Q: What does PBEsol give for Cs2SnCl3Br (I4mm)?
A: The elastic stiffness c33 is 32.31 GPa, the elastic stiffness c44 is 3.71 GPa, the ν_H is 0.327, the longitudinal wave velocity of the polycrystalline aggregate is 2.752 km/s, the transverse elastic wave velocity in the polycrystal is 1.397 km/s and the θ_D^el is 139.0 K.

Task: estimate the WC result for PbHgS2 (P3m1).
Answer: elastic stiffness c33 89.76 GPa, elastic stiffness c44 8.52 GPa, ν_H 0.387, longitudinal wave velocity of the polycrystalline aggregate 3.121 km/s, transverse elastic wave velocity in the polycrystal 1.343 km/s and θ_D^el 151.7 K

Q: What does SG4 give for ZrPd5In (P4/mmm)?
A: The elastic stiffness c33 is 189.3 GPa, the elastic stiffness c44 is 81.75 GPa, the ν_H is 0.325, the longitudinal wave velocity of the polycrystalline aggregate is 4.761 km/s, the transverse elastic wave velocity in the polycrystal is 2.426 km/s and the θ_D^el is 314.7 K.

Q: What does PBEsol give for CsK2F3 (P-3m1)?
A: The elastic stiffness c33 is 46.37 GPa, the elastic stiffness c44 is 19.47 GPa, the ν_H is 0.281, the longitudinal wave velocity of the polycrystalline aggregate is 3.793 km/s, the transverse elastic wave velocity in the polycrystal is 2.093 km/s and the θ_D^el is 251.4 K.

Q: What does PBEsol give for CaHgGe (P63/mmc)?
A: The elastic stiffness c33 is 60.36 GPa, the elastic stiffness c44 is 39.71 GPa, the ν_H is 0.284, the longitudinal wave velocity of the polycrystalline aggregate is 3.774 km/s, the transverse elastic wave velocity in the polycrystal is 2.072 km/s and the θ_D^el is 242.6 K.

Q: What does PBEsol give for V5W2 (R-3m)?
A: The elastic stiffness c33 is 304.1 GPa, the elastic stiffness c44 is 65.63 GPa, the ν_H is 0.385, the longitudinal wave velocity of the polycrystalline aggregate is 5.330 km/s, the transverse elastic wave velocity in the polycrystal is 2.305 km/s and the θ_D^el is 324.0 K.

Task: estimate the r2SCAN result for MgYRh2Ge2 (P-3m1).
Answer: elastic stiffness c33 168.2 GPa, elastic stiffness c44 57.66 GPa, ν_H 0.286, longitudinal wave velocity of the polycrystalline aggregate 5.124 km/s, transverse elastic wave velocity in the polycrystal 2.806 km/s and θ_D^el 359.2 K

Q: What does PBEsol give for SrAgAl (P-62m)?
A: The elastic stiffness c33 is 94.30 GPa, the elastic stiffness c44 is 33.98 GPa, the ν_H is 0.274, the longitudinal wave velocity of the polycrystalline aggregate is 3.975 km/s, the transverse elastic wave velocity in the polycrystal is 2.218 km/s and the θ_D^el is 255.1 K.

Task: estimate the r2SCAN result for ScPd6In2 (P-62m).
Answer: elastic stiffness c33 156.8 GPa, elastic stiffness c44 30.31 GPa, ν_H 0.378, longitudinal wave velocity of the polycrystalline aggregate 4.274 km/s, transverse elastic wave velocity in the polycrystal 1.893 km/s and θ_D^el 249.2 K

Q: What does HSE06 give for Ca2AsH (P4/nmm)?
A: The elastic stiffness c33 is 142.3 GPa, the elastic stiffness c44 is 30.93 GPa, the ν_H is 0.201, the longitudinal wave velocity of the polycrystalline aggregate is 5.574 km/s, the transverse elastic wave velocity in the polycrystal is 3.408 km/s and the θ_D^el is 412.4 K.

Task: estimate the PBEsol result for MgTiN2 (R-3m).
Answer: elastic stiffness c33 427.1 GPa, elastic stiffness c44 134.4 GPa, ν_H 0.194, longitudinal wave velocity of the polycrystalline aggregate 10.02 km/s, transverse elastic wave velocity in the polycrystal 6.174 km/s and θ_D^el 951.7 K

Task: estimate the r2SCAN result for Hf5Zn (P4/mmm).
Answer: elastic stiffness c33 138.6 GPa, elastic stiffness c44 84.49 GPa, ν_H 0.290, longitudinal wave velocity of the polycrystalline aggregate 3.800 km/s, transverse elastic wave velocity in the polycrystal 2.066 km/s and θ_D^el 248.4 K

Q: What does PBEsol give for Ga4SbP3 (P63mc)?
A: The elastic stiffness c33 is 166.9 GPa, the elastic stiffness c44 is 36.69 GPa, the ν_H is 0.246, the H_V (empirical estimate) is 6.815 GPa, the longitudinal wave velocity of the polycrystalline aggregate is 5.361 km/s and the transverse elastic wave velocity in the polycrystal is 3.111 km/s.

Task: estimate the PBEsol result for Ba2Zr2S5 (P4/mmm).
Answer: elastic stiffness c33 71.42 GPa, elastic stiffness c44 20.22 GPa, ν_H 0.289, longitudinal wave velocity of the polycrystalline aggregate 4.822 km/s, transverse elastic wave velocity in the polycrystal 2.628 km/s and θ_D^el 299.2 K

Task: estimate the PBEsol result for Na2H4GaO4Cl (P4/nmm).
Answer: elastic stiffness c33 48.11 GPa, elastic stiffness c44 22.73 GPa, ν_H 0.288, longitudinal wave velocity of the polycrystalline aggregate 4.676 km/s, transverse elastic wave velocity in the polycrystal 2.552 km/s and θ_D^el 369.6 K

Task: estimate the PBEsol result for Fe3Al3Si (R-3m).
Answer: elastic stiffness c33 321.2 GPa, elastic stiffness c44 106.0 GPa, ν_H 0.240, longitudinal wave velocity of the polycrystalline aggregate 7.866 km/s, transverse elastic wave velocity in the polycrystal 4.600 km/s and θ_D^el 656.4 K